DFT results

Compound  Case  Functional  Remark  Initial-state O 1s binding-energy shift (relative to its element's mean in the defect-free film) [eV]  Initial-state O 1s binding-energy shift (relative to the same atom without the defect) [eV]
a-InGaZnO4 at a low density of 4.75 g/cm³  O atom (bonded to 1 In and 3 Zn; 3.04 Å from the defect) at interstitial H (charge -1; as H on metal; nearest metals Zn at 1.7 Å, In at 2.1 Å, Zn at 2.9 Å, In at 2.9 Å and Ga at 3.3 Å)  r²SCAN  not checked against measurements; a learned potential made the glass; usually not the lowest form at this charge; without the cell's charged background, about 0.2 eV higher per unit of positive charge; with the core hole its sign may differ  -0.06  -0.23
amorphous Ga2O3 (a-Ga2O3)  O atom (bonded to 3 Ga; 2.38 Å from the defect) at interstitial H (charge -1; as H on metal; nearest metals Ga at 1.5 Å, Ga at 2.9 Å, Ga at 2.9 Å, Ga at 3.0 Å and Ga at 3.0 Å)  r²SCAN  not checked against measurements; a learned potential made the glass; usually not the lowest form at this charge; includes a lasting rearrangement of the glass; without the cell's charged background, about 0.2 eV higher per unit of positive charge; with the core hole its sign may differ  0.08  0.06
amorphous indium-zinc oxide (1:1 In:Zn)  O atom (bonded to 3 In; to 3 In and 1 Zn without the defect; 3.07 Å from the defect) at an O vacancy holding two H (charge +2; as one H on metal and a hydroxyl; the missing O was bonded to 2 In and 1 Zn; nearest metals Zn at 1.9 Å, In at 2.0 Å, In at 2.3 Å, In at 3.2 Å and In at 3.4 Å)  r²SCAN  not checked against measurements; a learned potential made the glass; without the cell's charged background, about 0.2 eV higher per unit of positive charge; with the core hole its sign may differ  -0.10  -0.22
amorphous gallium-zinc oxide (1:5 Ga:Zn)  O atom (bonded to 1 Ga and 2 Zn; 3.83 Å from the defect) at an O vacancy holding two H (charge +2; as one H on metal and a hydroxyl; the missing O was bonded to 2 Ga and 1 Zn; nearest metals Ga at 1.4 Å, Zn at 1.9 Å, Ga at 2.3 Å, Zn at 3.6 Å and Zn at 3.6 Å)  r²SCAN  not checked against measurements; a learned potential made the glass; includes a lasting rearrangement of the glass; without the cell's charged background, about 0.2 eV higher per unit of positive charge; with the core hole its sign may differ  -0.36  -0.18
amorphous In-Ga-Zn oxide (In:Ga:Zn = 2:1:1)  O atom (bonded to 2 In, 1 Ga and 1 Zn; to 3 In and 1 Ga without the defect; 2.55 Å from the defect) at interstitial H (charge -1; as H on metal; nearest metals Zn at 1.6 Å, Zn at 1.7 Å, In at 2.6 Å, Ga at 2.9 Å and Zn at 3.2 Å)  r²SCAN  not checked against measurements; a learned potential made the glass; usually not the lowest form at this charge; includes a lasting rearrangement of the glass; without the cell's charged background, about 0.2 eV higher per unit of positive charge; with the core hole its sign may differ  0.08  -0.15
amorphous indium-gallium oxide (1:5 In:Ga)  O atom (bonded to 3 Ga; 3.51 Å from the defect) at an O vacancy (charge +2; the missing O was bonded to 3 Ga; nearest metals Ga at 1.7 Å, Ga at 2.1 Å, Ga at 2.2 Å, Ga at 2.4 Å and Ga at 3.2 Å)  r²SCAN  not checked against measurements; a learned potential made the glass; without the cell's charged background, about 0.2 eV higher per unit of positive charge; with the core hole its sign may differ  0.22  0.20
a-In–Ga–Zn–O with cation ratio In:Ga:Zn = 5:1:3  O atom (bonded to 1 In and 2 Zn; to 1 In and 3 Zn without the defect; 3.22 Å from the defect) at an O vacancy holding one H (charge -1; as H on metal; the missing O was bonded to 1 Ga and 2 Zn; nearest metals In at 1.6 Å, In at 1.8 Å, Zn at 1.9 Å, Zn at 3.5 Å and In at 3.6 Å)  r²SCAN  not checked against measurements; a learned potential made the glass; it may ionize in a larger cell; metals trap two of the electrons, and in HSE06 such forms are almost never as stable as charge +1; without the cell's charged background, about 0.2 eV higher per unit of positive charge; with the core hole its sign may differ  -0.38  -0.21
a-In–Ga–Zn–O with cation ratio In:Ga:Zn = 3:1:1  O atom (bonded to 4 In; 2.84 Å from the defect) at interstitial H (charge -1; as H on metal; nearest metals In at 2.0 Å, In at 2.0 Å, In at 2.8 Å, In at 2.9 Å and In at 3.0 Å)  r²SCAN  not checked against measurements; a learned potential made the glass; usually not the lowest form at this charge; includes a lasting rearrangement of the glass; without the cell's charged background, about 0.2 eV higher per unit of positive charge; with the core hole its sign may differ  -0.17  0.04
a-In–Ga–Zn–O with cation ratio In:Ga:Zn = 2:1:2  O atom (bonded to 2 In and 2 Zn; 3.31 Å from the defect) at an O vacancy (charge +2; the missing O was bonded to 2 In and 2 Zn; nearest metals Zn at 1.8 Å, In at 2.3 Å, Zn at 2.9 Å, In at 2.9 Å and Zn at 3.2 Å)  r²SCAN  not checked against measurements; a learned potential made the glass; without the cell's charged background, about 0.2 eV higher per unit of positive charge; with the core hole its sign may differ  0.07  -0.12
a-In–Ga–Zn–O with cation ratio In:Ga:Zn = 3:2:1  O atom (neighbours Ga at 1.83 Å (which has 4 O), Zn at 2.06 Å (4 O), In at 2.14 Å (5 O), Zn at 2.16 Å (5 O); 2.58 Å from the defect) at an O vacancy (charge +2; the missing O was bonded to 2 In and 1 Ga; nearest metals In at 2.2 Å, Ga at 2.3 Å, In at 2.6 Å, In at 3.0 Å and Ga at 3.4 Å)  r²SCAN  not checked against measurements; a learned potential made the glass; without the cell's charged background, about 0.2 eV higher per unit of positive charge; with the core hole its sign may differ  0.55  0.63
amorphous In-Zn oxide (In:Zn = 1:3)  O atom (bonded to 1 In and 3 Zn; 3.34 Å from the defect) at an O vacancy (charge 0; the missing O was bonded to 3 In and 1 Zn; nearest metals In at 2.0 Å, In at 2.0 Å, In at 2.7 Å, Zn at 2.7 Å and Zn at 2.9 Å)  r²SCAN  not checked against measurements; a learned potential made the glass; it may ionize in a larger cell; with the core hole its sign may differ  -0.01  0.01
a-In–Ga–Zn–O with cation ratio In:Ga:Zn = 1:1:2  O atom (bonded to 1 In, 1 Ga and 2 Zn; 2.86 Å from the defect) at an O vacancy (charge 0; the missing O was bonded to 2 In and 2 Zn; nearest metals Zn at 1.7 Å, In at 2.0 Å, In at 2.1 Å, Zn at 2.4 Å and In at 3.2 Å)  r²SCAN  not checked against measurements; a learned potential made the glass; with the core hole its sign may differ  0.23  0.21
amorphous In-Ga-Zn oxide (In:Ga:Zn = 2:2:1)  O atom (bonded to 1 In and 2 Ga; 1.61 Å from the defect) at interstitial H (charge +1; as a hydroxyl; nearest metals Ga at 2.3 Å, Ga at 2.5 Å, Ga at 2.6 Å, In at 2.7 Å and In at 3.5 Å)  r²SCAN  not checked against measurements; a learned potential made the glass; includes a lasting rearrangement of the glass; without the cell's charged background, about 0.2 eV higher per unit of positive charge; with the core hole its sign may differ  0.16  0.39
a-In–Ga–Zn–O with cation ratio In:Ga:Zn = 1:2:1  O atom (bonded to 2 In and 1 Ga; 3.63 Å from the defect) at interstitial H (charge -1; as H on metal; nearest metals Zn at 1.7 Å, In at 2.0 Å, In at 2.6 Å, Zn at 3.0 Å and Ga at 3.1 Å)  r²SCAN  not checked against measurements; a learned potential made the glass; usually not the lowest form at this charge; without the cell's charged background, about 0.2 eV higher per unit of positive charge; with the core hole its sign may differ  -0.65  -0.22
amorphous gallium-zinc oxide (1:1 Ga:Zn)  O atom (bonded to 3 Ga; 2.93 Å from the defect) at an O vacancy (charge +2; the missing O was bonded to 1 Ga and 3 Zn; nearest metals Ga at 2.1 Å, Zn at 2.2 Å, Zn at 2.2 Å, Zn at 2.2 Å and Ga at 3.0 Å)  r²SCAN  not checked against measurements; a learned potential made the glass; includes a lasting rearrangement of the glass; without the cell's charged background, about 0.2 eV higher per unit of positive charge; with the core hole its sign may differ  0.55  0.21
a-In–Ga–Zn–O with cation ratio In:Ga:Zn = 4:1:1  O atom (bonded to 3 In; 2.92 Å from the defect) at interstitial H (charge +1; as a hydroxyl; nearest metals Ga at 2.4 Å, In at 2.6 Å, In at 2.6 Å, In at 2.9 Å and Ga at 3.2 Å)  r²SCAN  not checked against measurements; a learned potential made the glass; without the cell's charged background, about 0.2 eV higher per unit of positive charge; with the core hole its sign may differ  -0.35  0.01
a-In–Ga–Zn–O with cation ratio In:Ga:Zn = 3:1:2  O atom (bonded to 2 In and 2 Zn; 3.06 Å from the defect) at an O vacancy holding one H (charge +1; as H on metal; the missing O was bonded to 3 In and 1 Ga; nearest metals In at 2.0 Å, In at 2.2 Å, In at 2.3 Å, Ga at 2.8 Å and Zn at 3.2 Å)  r²SCAN  not checked against measurements; a learned potential made the glass; without the cell's charged background, about 0.2 eV higher per unit of positive charge; with the core hole its sign may differ  0.54  0.02
amorphous indium-gallium oxide (3:1 In:Ga)  O atom (bonded to 3 In and 1 Ga; 2.91 Å from the defect) (the higher in shift of 2 such) at an O vacancy holding one H (charge +1; as H on metal; the missing O was bonded to 3 In and 1 Ga; nearest metals In at 2.0 Å, In at 2.2 Å, In at 2.3 Å, Ga at 2.9 Å and In at 3.7 Å)  r²SCAN  not checked against measurements; a learned potential made the glass; without the cell's charged background, about 0.2 eV higher per unit of positive charge; with the core hole its sign may differ  0.09  -0.12
amorphous indium-gallium oxide (1:1 In:Ga)  O atom (bonded to 3 In and 1 Ga; to 2 In and 1 Ga without the defect; 2.48 Å from the defect) at an O vacancy (charge +2; the missing O was bonded to 2 In and 1 Ga; nearest metals In at 2.1 Å, Ga at 2.5 Å, In at 2.6 Å, In at 3.2 Å and In at 3.3 Å)  r²SCAN  not checked against measurements; a learned potential made the glass; includes a lasting rearrangement of the glass; without the cell's charged background, about 0.2 eV higher per unit of positive charge; with the core hole its sign may differ  -0.02  0.55
amorphous indium-gallium oxide (2:1 In:Ga)  O atom (bonded to 4 In; to 5 In without the defect; 2.92 Å from the defect) at interstitial H (charge -1; as a hydroxyl; nearest metals In at 2.4 Å, In at 2.6 Å, In at 2.7 Å, In at 2.8 Å and Ga at 3.1 Å)  r²SCAN  not checked against measurements; a learned potential made the glass; metals trap two of the electrons, and in HSE06 such forms are almost never as stable as charge +1; without the cell's charged background, about 0.2 eV higher per unit of positive charge; with the core hole its sign may differ  -0.04  -0.02
a-In–Ga–Zn–O with cation ratio In:Ga:Zn = 10:1:1  O atom (bonded to 3 In and 1 Zn; 3.79 Å from the defect) at interstitial H (charge +1; as a hydroxyl; nearest metals In at 2.6 Å, In at 2.7 Å, In at 2.8 Å, Ga at 3.0 Å and In at 3.2 Å)  r²SCAN  not checked against measurements; a learned potential made the glass; without the cell's charged background, about 0.2 eV higher per unit of positive charge; with the core hole its sign may differ  -0.04  0.01
amorphous In-Ga-Zn oxide (In:Ga:Zn = 4:2:3)  O atom (bonded to 1 Ga and 3 Zn; 2.64 Å from the defect) at an O vacancy holding one H (charge -1; as H on metal; the missing O was bonded to 1 In, 1 Ga and 2 Zn; nearest metals Zn at 1.6 Å, In at 2.0 Å, In at 2.2 Å, Zn at 2.3 Å and Ga at 3.0 Å)  r²SCAN  not checked against measurements; a learned potential made the glass; it may ionize in a larger cell; metals trap two of the electrons, and in HSE06 such forms are almost never as stable as charge +1; without the cell's charged background, about 0.2 eV higher per unit of positive charge; with the core hole its sign may differ  0.36  -0.12
amorphous indium-gallium oxide (1:2 In:Ga)  O atom (bonded to 3 Ga; 3.45 Å from the defect) at interstitial H (charge +1; as a hydroxyl; nearest metals Ga at 2.4 Å, Ga at 2.5 Å, In at 2.6 Å, In at 2.9 Å and In at 3.1 Å)  r²SCAN  not checked against measurements; a learned potential made the glass; without the cell's charged background, about 0.2 eV higher per unit of positive charge; with the core hole its sign may differ  0.79  0.18
amorphous indium-zinc oxide (1:5 In:Zn)  O atom (bonded to 4 Zn; 2.79 Å from the defect) at an O vacancy (charge 0; the missing O was bonded to 1 In and 3 Zn; nearest metals Zn at 1.6 Å, Zn at 1.7 Å, In at 2.2 Å, Zn at 2.6 Å and Zn at 3.1 Å)  r²SCAN  not checked against measurements; a learned potential made the glass; with the core hole its sign may differ  0.44  0.06